gas-phase oxidative addition Mo(EtCp)2 + HI → MoH(EtCp)2I by ωB97M-V//ωB97X-D3(BJ) (remark: this method missed its lab check on transition metals' reaction enthalpies) -> heat of reaction ΔH at 298 K -187.0 kJ/mol, Gibbs free energy change for the reaction at 100 °C and 1 bar -121.7 kJ/mol, Gibbs free energy change for the reaction at 200 °C and 1 bar -103.9 kJ/mol, Gibbs free energy change for the reaction at 300 °C and 1 bar -86.0 kJ/mol, Gibbs free energy change for the reaction at 400 °C and 1 bar -68.3 kJ/mol
reaction of gaseous SiF4 with Si(CH3)3(N(CH3)2) to give SiF3N(CH3)2 and SiF(CH3)3 by PW6B95-D3(BJ)//ωB97X-D3(BJ) (remark: not checked against measurements) -> heat of reaction ΔH at 298 K -35.5 kJ/mol
PtF6 + BCl3 → PtClF5 + BCl2F (gas-phase ligand exchange) by r2SCAN-D4//ωB97X-D3(BJ) (remark: not checked against measurements; strong spin-orbit coupling is left out) -> heat of reaction ΔH at 298 K -132.2 kJ/mol
gas-phase silylation reaction Zr(N(CH3)2)4 + SiH4 → Zr(N(CH3)2)3(SiH3) + HN(CH3)2 by ωB97M-V//ωB97X-D3(BJ) (remark: not checked against measurements) -> heat of reaction ΔH at 298 K 81.2 kJ/mol, Gibbs free energy change for the reaction at 100 °C and 1 bar 72.1 kJ/mol, Gibbs free energy change for the reaction at 200 °C and 1 bar 68.9 kJ/mol, Gibbs free energy change for the reaction at 300 °C and 1 bar 65.5 kJ/mol, Gibbs free energy change for the reaction at 400 °C and 1 bar 62.0 kJ/mol
gas-phase ligand exchange Ru(CH2CHCH2)2(cod) + SiH2Cl2 ⟶ Ru(CH2CHCH2)Cl(cod) + SiH2ClCH2CHCH2, cod: 1,5-cyclooctadiene by ωB97M-V//ωB97X-D3(BJ) (remark: not checked against measurements) -> heat of reaction ΔH at 298 K 77.9 kJ/mol, Gibbs free energy change for the reaction at 100 °C and 1 bar 56.7 kJ/mol, Gibbs free energy change for the reaction at 200 °C and 1 bar 52.0 kJ/mol, Gibbs free energy change for the reaction at 300 °C and 1 bar 47.5 kJ/mol, Gibbs free energy change for the reaction at 400 °C and 1 bar 43.2 kJ/mol
Ga(CH3)3 + SiCl(CH3)3 → Ga(CH3)2Cl + Si(CH3)4 (gas-phase ligand exchange) by PW6B95-D3(BJ)//ωB97X-D3(BJ) (remark: not checked against measurements) -> heat of reaction ΔH at 298 K -39.1 kJ/mol
protolytic elimination of HF from SiF4 + HN(CH3)2 to form SiF3N(CH3)2 in the gas phase by CCSD(T)//ωB97X-D3(BJ) -> heat of reaction ΔH at 298 K 66.9 kJ/mol
protolytic elimination of HF from ZrF4 + HBr to form ZrBrF3 in the gas phase by PW6B95-D3(BJ)//ωB97X-D3(BJ) (remark: the same calculation in ωB97M-V missed its lab check on transition metals' reaction enthalpies) -> heat of reaction ΔH at 298 K 23.0 kJ/mol
the gas-phase protolysis WH2Cl4 + H2 → WH3Cl3 + HCl by PBE0-D3(BJ)//ωB97X-D3(BJ) (remark: the same calculation in ωB97M-V missed its lab check on transition metals' reaction enthalpies) -> heat of reaction ΔH at 298 K 27.0 kJ/mol
protolytic elimination of HF from Hf(OH)3F + H2O to form Hf(OH)4 in the gas phase by ωB97M-V//ωB97X-D3(BJ) (remark: this method missed its lab check on transition metals' reaction enthalpies) -> heat of reaction ΔH at 298 K 54.5 kJ/mol, Gibbs free energy change for the reaction at 100 °C and 1 bar 52.9 kJ/mol, Gibbs free energy change for the reaction at 200 °C and 1 bar 52.8 kJ/mol, Gibbs free energy change for the reaction at 300 °C and 1 bar 52.5 kJ/mol, Gibbs free energy change for the reaction at 400 °C and 1 bar 52.2 kJ/mol
the gas-phase ligand exchange WHCl5 + BH3 → WH2Cl4 + BH2Cl by ωB97M-V//ωB97X-D3(BJ) (remark: not checked against measurements) -> heat of reaction ΔH at 298 K -72.7 kJ/mol, Gibbs free energy change for the reaction at 100 °C and 1 bar -78.3 kJ/mol, Gibbs free energy change for the reaction at 200 °C and 1 bar -79.7 kJ/mol, Gibbs free energy change for the reaction at 300 °C and 1 bar -81.0 kJ/mol, Gibbs free energy change for the reaction at 400 °C and 1 bar -82.4 kJ/mol
the gas-phase ligand exchange TaH3Cp2 + AlCl3 → TaH2Cp2Cl + AlHCl2 by r2SCAN-D4//ωB97X-D3(BJ) (remark: not checked against measurements) -> heat of reaction ΔH at 298 K 63.9 kJ/mol
the gas-phase insertion Ti(N(CH3)2)2Cl2 + SiCl2 → Ti(N(CH3)2)2(SiCl3)Cl by PBE0-D3(BJ)//ωB97X-D3(BJ) (remark: the same calculation in ωB97M-V missed its lab check on transition metals' reaction enthalpies) -> heat of reaction ΔH at 298 K -105.0 kJ/mol
the gas-phase reaction Hf(N(CH3)2)3Cp + cyclo[NHSiH2NHSiH2] → Hf(NHSiH2NHSiH2(cyclo[CHCHCHCHCH]))(N(CH3)2)3, second reactant: a molecular model of a silazane ring of two Si; surface modeled: silicon nitride by r2SCAN-D4//ωB97X-D3(BJ) (remark: not checked against measurements; the new group bends back onto the metal, which a surface may not allow; a structure keeps a stray imaginary mode) -> heat of reaction ΔH at 298 K -20.4 kJ/mol
the gas-phase reaction cyclo[CH2CH2CHCHCHCHCHCH] → cyclo[CH2CHCHCHCHCHCHCH] + H by r2SCAN-D4//PBE0-D3(BJ) -> ΔH_rxn at 298 K 212.2 kJ/mol
gas-phase abstraction by H from Sb(N(CH3)2)3, giving Sb(CH3NCH2)(N(CH3)2)2 + H2 by ωB97M-V//ωB97X-D3(BJ) -> heat of reaction ΔH at 298 K -56.6 kJ/mol, Gibbs free energy change for the reaction at 100 °C and 1 bar -68.2 kJ/mol, Gibbs free energy change for the reaction at 200 °C and 1 bar -71.6 kJ/mol, Gibbs free energy change for the reaction at 300 °C and 1 bar -75.2 kJ/mol, Gibbs free energy change for the reaction at 400 °C and 1 bar -78.9 kJ/mol
protolytic elimination of HF from SiF3NH2 + NH3 to form SiF2(NH2)2 in the gas phase by ωB97M-V//ωB97X-D3(BJ) -> heat of reaction ΔH at 298 K 70.8 kJ/mol, Gibbs free energy change for the reaction at 100 °C and 1 bar 75.7 kJ/mol, Gibbs free energy change for the reaction at 200 °C and 1 bar 76.5 kJ/mol, Gibbs free energy change for the reaction at 300 °C and 1 bar 76.9 kJ/mol, Gibbs free energy change for the reaction at 400 °C and 1 bar 77.1 kJ/mol
protolytic elimination of HCl from RhCl3 + PH3 to form Rh(PH2)Cl2 in the gas phase by ωB97M-V//ωB97X-D3(BJ) (remark: this method missed its lab check on transition metals' reaction enthalpies; a ground state's spin is unsure) -> heat of reaction ΔH at 298 K -70.7 kJ/mol, Gibbs free energy change for the reaction at 100 °C and 1 bar -73.3 kJ/mol, Gibbs free energy change for the reaction at 200 °C and 1 bar -74.4 kJ/mol, Gibbs free energy change for the reaction at 300 °C and 1 bar -75.8 kJ/mol, Gibbs free energy change for the reaction at 400 °C and 1 bar -77.3 kJ/mol
gas-phase abstraction by NH2 from the iridium dicarbonyl Ir(EtCp)(CO)2, yielding Ir(cyclo[C(CH2CH2)CHCHCHCH])(CO)2 and NH3 by PBE0-D3(BJ)//ωB97X-D3(BJ) (remark: the same calculation in ωB97M-V missed its lab check on transition metals' reaction enthalpies) -> heat of reaction ΔH at 298 K -25.3 kJ/mol
gas-phase oxidative addition Ir(MeCp) + H2S → IrH(MeCp)(SH) by PW6B95-D3(BJ)//ωB97X-D3(BJ) (remark: the same calculation in ωB97M-V missed its lab check on transition metals' reaction enthalpies; strong spin-orbit coupling is left out) -> heat of reaction ΔH at 298 K -364.3 kJ/mol
gas-phase insertion pathway from HfI4 + GeH2 to Hf(GeH2I)I3 by CCSD(T)//ωB97X-D3(BJ) (remark: the same calculation in ωB97M-V missed its lab check on transition metals' reaction enthalpies; the bond is only partly broken in the product) -> heat of reaction ΔH at 298 K -120.9 kJ/mol
the gas-phase protolysis WO2Cl2 + CH3CH2OH → WO2(CH3CH2O)Cl + HCl by r2SCAN-D4//ωB97X-D3(BJ) (remark: the same calculation in ωB97M-V missed its lab check on transition metals' reaction enthalpies) -> heat of reaction ΔH at 298 K -5.7 kJ/mol
the gas-phase ligand exchange MoCp2Cl2 + AlH3 → MoHCpCl2 + AlH2Cp by PW6B95-D3(BJ)//ωB97X-D3(BJ) (remark: not checked against measurements) -> heat of reaction ΔH at 298 K 43.9 kJ/mol
the gas-phase ligand exchange Hf(CH3)2I2 + Al(CH3)3 → Hf(CH3)3I + Al(CH3)2I by ωB97M-V//ωB97X-D3(BJ) (remark: not checked against measurements) -> heat of reaction ΔH at 298 K 28.6 kJ/mol, Gibbs free energy change for the reaction at 100 °C and 1 bar 21.6 kJ/mol, Gibbs free energy change for the reaction at 200 °C and 1 bar 19.9 kJ/mol, Gibbs free energy change for the reaction at 300 °C and 1 bar 18.2 kJ/mol, Gibbs free energy change for the reaction at 400 °C and 1 bar 16.5 kJ/mol